Relaxed structures from a DFT study of these cases:
- bulk wurtzite AlN; stress-free
- bulk rutile IrO2; stress-free
- a shorted capacitor of wurtzite AlN (0001) between O-ended IrO2(101) electrodes; 8 cation planes thick, rutile IrO2 strained to fit the film, single domain

They can include metastable forms, forms that only their symmetry keeps from distorting, and reference structures, such as a clean host or a free molecule. Many lattices were held, and may come from another functional. Learned potentials proposed many of the starting structures, and made any amorphous part.

A periodic stack of film and electrode (48 Al, 16 Ir, 47 N and 32 O atoms), relaxed in r2SCAN+rVV10 with its third lattice vector free:
143
Lattice="0 5.3705 0 -9.302 0 0 -1.7344 2.2205 30.2359" pbc="T T T"
Al -7.809 2.619 0.057
Al -3.178 0.021 0.169
Al -4.638 2.657 0.209
N -1.6 2.75 1.777
N -6.248 5.319 1.843
N -9.345 5.431 1.751
N -7.777 2.684 1.918
N -4.677 2.712 2.029
N -3.129 5.365 2.009
Al -7.8 0.873 2.427
Al -1.556 0.957 2.412
Al -9.353 3.641 2.38
Al -4.716 0.873 2.5
Al -6.256 3.588 2.537
Al -3.093 3.586 2.548
N -7.787 0.898 4.34
N -1.571 0.931 4.336
N -9.344 3.609 4.313
N -4.703 0.898 4.393
N -6.244 3.595 4.409
N -3.121 3.586 4.42
Al -7.808 2.694 4.927
Al -9.34 5.386 4.929
Al -3.122 5.396 4.941
Al -4.687 2.693 4.966
Al -1.563 2.702 4.957
Al -6.251 5.385 4.976
N -7.798 2.696 6.834
N -9.338 5.383 6.832
N -3.13 5.392 6.847
N -4.688 2.7 6.861
N -1.575 2.7 6.852
N -6.244 5.387 6.866
Al -7.797 0.912 7.432
Al -4.686 0.909 7.433
Al -1.578 0.91 7.432
Al -9.334 3.6 7.433
Al -6.246 3.59 7.427
Al -3.132 3.597 7.423
N -7.793 0.911 9.33
N -4.687 0.906 9.333
N -1.575 0.908 9.331
N -9.334 3.6 9.331
N -6.244 3.59 9.328
N -3.133 3.59 9.328
Al -7.793 2.697 9.918
Al -4.691 2.7 9.906
Al -1.578 2.699 9.912
Al -9.332 5.383 9.93
Al -6.244 5.382 9.906
Al -3.13 5.384 9.9
N -7.797 2.693 11.815
N -4.699 2.702 11.81
N -1.575 2.697 11.813
N -9.326 5.38 11.837
N -6.249 5.382 11.806
N -3.13 5.386 11.79
Al -7.779 0.918 12.423
Al -9.332 3.588 12.427
Al -6.259 3.596 12.39
Al -3.133 3.596 12.363
Al -4.688 6.268 12.359
Al -1.585 6.276 12.395
N -3.139 3.59 14.244
N -4.682 6.257 14.247
N -9.332 3.588 14.342
N -6.279 3.592 14.296
N -7.762 6.301 14.343
N -1.586 6.269 14.289
Al -4.696 2.688 14.78
Al -1.611 2.691 14.865
Al -9.322 5.404 14.895
Al -6.215 5.378 14.892
Al -3.14 5.364 14.858
Al -7.797 2.7 14.986
N -4.747 2.666 16.613
N -1.647 2.694 16.748
N -3.188 5.347 16.762
N -9.334 5.446 16.756
N -7.815 2.79 17.014
Al -6.154 3.69 17.295
Al -4.74 6.283 17.268
Al -3.22 3.534 17.363
Al -9.495 3.693 17.359
Al -1.638 6.29 17.363
Al -8.056 6.383 17.816
O -5.487 4.12 18.891
O -4.769 1.397 18.98
O -9.326 1.463 19.071
O -9.976 4.108 19.054
Ir -3.873 3.088 19.698
Ir -6.355 5.819 19.703
Ir -1.608 5.751 19.774
Ir -8.515 3.105 19.941
O -2.406 2.038 20.514
O -3.11 4.724 20.497
O -7.026 2.059 20.642
O -7.717 4.769 20.624
O -9.363 3.322 21.698
O -5.352 6.014 21.707
O -4.745 3.301 21.766
O -10.029 5.964 21.762
Ir -1.567 2.257 22.374
Ir -3.916 4.951 22.392
Ir -6.194 2.265 22.452
Ir -8.517 4.986 22.451
O -2.37 3.94 23.101
O -3.07 6.615 23.121
O -7.035 3.917 23.204
O -7.688 6.605 23.208
O -10.042 2.461 24.207
O -4.686 5.134 24.234
O -5.413 2.445 24.274
O -9.32 5.144 24.267
Ir -1.564 4.123 24.938
Ir -6.198 4.117 25.017
Ir -8.54 6.842 25.012
Ir -3.866 6.811 24.951
O -3.135 3.161 25.609
O -2.302 5.839 25.603
O -7.737 3.159 25.746
O -7.017 5.812 25.727
O -10.111 4.278 26.81
O -9.355 7.009 26.82
O -4.646 6.993 26.791
O -5.397 4.284 26.859
Ir -3.792 3.281 27.545
Ir -6.262 6.035 27.529
Ir -1.61 5.954 27.505
Ir -8.525 3.329 27.647
O -2.245 2.291 28.071
O -3.214 5.04 28.09
N -7.188 2.156 28.191
N -7.674 5.015 28.378
N -9.417 3.141 29.591
N -3.589 3.203 29.73
N -7.929 5.554 29.68
N -10.913 5.846 29.681
O -5.051 5.91 29.807
Al -1.811 2.316 29.931
Al -3.308 5.01 29.988
Al -7.93 7.54 30.122
O -6.387 3.162 30.174
